First-principles data

crystal  space group  system  theory  remark  result
amorphous Ga2O3  -  Ga atom (bonded to 4 O; 3.86 Å from the defect) at interstitial H (charge -1; as H on metal; nearest metals Ga at 1.5 Å, Ga at 2.6 Å, Ga at 3.4 Å, Ga at 3.4 Å and Ga at 3.5 Å)  r²SCAN  such values missed their lab check; a learned potential made the glass; usually not the lowest form at this charge  ⁷¹Ga quadrupolar coupling constant C_Q 25.9 MHz; EFG asymmetry parameter η 0.17
θ-Al$_{2}$O$_{3}$  -  complex of aluminum-site magnesium and aluminum-site silicon, charge -1, spin 1/2, on the Al site with 4 O at a mean 1.77 Å and the Al site with 6 O at a mean 1.93 Å, about C1 symmetry, nucleus: Al with 6 O at 1.82 to 2.05 Å, 3.31 Å from the atom with the most spin  HSE06  this charge is never the stable one; the isotropic part lacks core polarization  principal ²⁷Al hyperfine coupling of smallest magnitude 70.4 MHz; ²⁷Al principal hyperfine constant A$_{ii}$ (middle in magnitude) 70.4 MHz; aluminum-27 A-tensor principal value with the largest magnitude 81.3 MHz
cubic Mo  Im$\bar{3}$m  interstitial-substitutional H-P pair (P on the Mo site), 108-site supercell, pair distance 2.08 Å, no shared host neighbors, H coordinated to 3 Mo  r²SCAN  -  off-centre shift of phosphorus relative to its lattice site 0.38 Å
Si vacancy near the interface of HfO$_{2}$/SiO$_{2}$ on (110)-oriented Si  -  4.4 Å deep on the Si side of interface 1, upper Si(110)/SiO$_{2}$, 4-fold Si-bonded site, Fermi level at the valence-band maximum of Si, relative to Si  HISS  one site in one model; not checked against measurements  formation energy (q = +2) 4.06 eV; formation energy (q = -1) 5.26 eV
an NbOI2-type monolayer of TaOF2  -  in a form with no polar shift, on its own relaxed lattice  r2SCAN+rVV10  not checked against measurements; it has no polar well  ΔE relative to the polar phase 0.0 meV per 8-atom cell
elementary step (CH₃)₂NNH₂* → CH₃N(CH₂)NH₂* + H* on Cl-covered Rh(111) with 6.0 preadsorbed Cl atoms per nm²  -  slab cell with a surface area of 1.01 nm²  harmonic transition-state theory on r2SCAN+rVV10//rev-vdW-DF2  the same calculation in rev-vdW-DF2 missed its lab check on clean surfaces' barriers; any barrier to entering the layer is left out; the slab's lower magnetic state isn't used; may be too fast, as any rise to the separated fragments isn't counted  common logarithm of the reaction probability per surface collision from the gas phase at 300 °C, layer blocking not included 0.0
AlAs  F-43m  in compression along [100], other stresses relaxed  r²SCAN  -  Al-As bond length (most elongated or least shortened bond) under a compressive strain of 10% 2.441 Å; Al-As bond length (most elongated or least shortened bond) under a compressive strain of 12% 2.440 Å; Al-As bond length (most elongated or least shortened bond) under a compressive strain of 14% 2.440 Å; Al-As bond length (most elongated or least shortened bond) under a compressive strain of 16% 2.440 Å; Al-As bond length (most elongated or least shortened bond) under a compressive strain of 18% 2.441 Å; Al-As bond length (most elongated or least shortened bond) under a compressive strain of 20% 2.442 Å
aqueous reaction Ti(OSiH$_{3}$)$_{2}$(OH)-OSiH$_{3}$ + HCl (Ti–O cleavage, Ti silicate cluster model)  -  extra explicit H2O: 3, etchant: 1 mol/L, preassociated, pathway: metal binds incoming ligand first  PBE0-D3(BJ)/SMD//B3LYP-D4  this method missed its lab check; the metal has fewer neighbors than in many solids, so may react far more easily than its film; the metal may hold too few waters; ωB97M-V's barriers on metals are below measured ones; forms with a further bridge, which can be much lower, were left out  Gibbs free energy barrier at 25 °C (largest rise from the reactants or any preceding minimum, including off-path minima) 48.6 kJ mol⁻¹; log10 of the Eyring rate constant per bond (s⁻¹) at 25 °C and 1 M preassociated etchant 4.3
cubic AlRu  Pm$\bar{3}$m  C-O interstitial pair, CsCl-type structure, 108-site supercell  RPBE on rescaled r2SCAN geometries  not checked against measurements  binding energy of the lowest-energy configuration found (positive = attractive) 0.004 eV
orthorhombic IrSi  Pnma  yttrium diffusion via vacancies, Ir sublattice, paired with V_Ir, lattice parameters b < a < c, rich limits at the elemental references or the onset of spontaneous vacancy formation, other compounds not considered  PBEsol on r2SCAN geometries  the same calculation in r2SCAN missed its lab check; the whole cell distorts, so it may depend on the cell's size; an upper bound; diffusion in real samples may be far faster  diffusion activation energy at the equilibrium vacancy concentration under Ir-rich conditions 3.58 eV; diffusion activation energy at the equilibrium vacancy concentration under Si-rich conditions 2.12 eV
amorphous In-Ga-O with In:Ga = 3:1  -  O atom (of a hydroxyl; neighbours In at 2.17 Å (which has 6 O), In at 2.20 Å (6 O); H at 0.972 Å; 0.97 Å from the defect) at interstitial H (charge -1; as a hydroxyl; nearest metals In at 2.4 Å, In at 2.6 Å, In at 2.8 Å, In at 2.8 Å and In at 3.5 Å)  r2SCAN ΔSCF  a learned potential made the glass; it may ionize in a larger cell; metals trap two of the electrons, and in HSE06 such forms are almost never as stable as charge +1; includes a lasting rearrangement of the glass; without the cell's charged background, about 0.2 eV higher per unit of positive charge  O 1s core-level binding energy shift relative to the O average in the defect-free film 1.39 eV
Ti(CH3C(CH3)O) adsorbed on Si/Ti-terminated Ti5Si3(0001)  -  -  rev-vdW-DF2  -  d(Ti–O) in the adsorbate 2.08 Å; d(C–O) in the adsorbate 1.44 Å
wurtzite GaN with Li on 16.7% of the cation sites and Nb on 16.7% of the cation sites  -  stress-free, one quasi-random Ga32Li8Nb8N48 cell, uniform polarization reversal through the layered hexagonal structure  r²SCAN  not checked against measurements; a structure has almost no gap, so the k-mesh may be too coarse  ΔE$_{sw}$ (switching barrier) 183.3 meV per formula unit; energy difference between the reversed and initial states at fixed dopant positions -7.8 meV per formula unit
antipolar orthorhombic (Pbca) Hf0.25Zr0.75O2 with Mg on 3.12% of the cation sites and compensating vacancies on 1.56% of the O sites  -  stress-free, one quasi-random Zr24Hf7MgO63 cell  r2SCAN+rVV10  -  mean atomic charge of Mg from Bader analysis 1.77 e; mean atomic charge of Zr from Bader analysis 2.69 e; mean atomic charge of Hf from Bader analysis 2.73 e; mean atomic charge of O from Bader analysis -1.35 e
amorphous indium gallium zinc oxide with an atomic ratio of In:Ga:Zn = 2:1:3  -  O atom (bonded to 2 In and 2 Zn; 3.96 Å from the defect) at interstitial H (charge +1; as a hydroxyl; nearest metals Zn at 2.2 Å, Zn at 2.4 Å, Zn at 2.4 Å, Zn at 2.5 Å and Zn at 3.2 Å)  r²SCAN  such values missed their lab check; a learned potential made the glass; includes a lasting rearrangement of the glass  ¹⁷O quadrupolar coupling constant C_Q 2.80 MHz; EFG asymmetry parameter η 0.14
bare W(110)  -  one impact of a neutral 25 eV Kr atom, incident along the normal, on a line that passes 0.87 Å from W at the top and 0.84 Å from W 2.1 Å below the top, slab at 0 K, depths below the host's highest atom, negative above it  r2SCAN molecular dynamics  one trajectory, not a mean  change in potential energy ΔU at t = 53.3 fs 8.15 eV; change in potential energy ΔU at t = 70.4 fs 10.73 eV; change in potential energy ΔU at t = 101.2 fs 9.16 eV; change in potential energy ΔU at t = 115.5 fs 10.27 eV; change in potential energy ΔU at t = 129.7 fs 10.05 eV; change in potential energy ΔU at t = 158.1 fs 10.98 eV